Simulation summary

Q: What does DFT (r2SCAN) give for As substituting for Si at the Σ7 (321)[-111] symmetric tilt grain boundary in diamond-cubic Si (most stable site, charge 0, one solute atom per 1.66 nm²) (remark: a carrier is delocalized, so it depends on the cell's size)?
A: The closest As-Si separation at the solute atom is 2.36 Å, the Bader charge of the As solute is -0.97 e, the local magnetic moment of the As solute from Hirshfeld analysis is 0.09 μB and the Voronoi atomic volume of segregated As is 23.9 Å^3.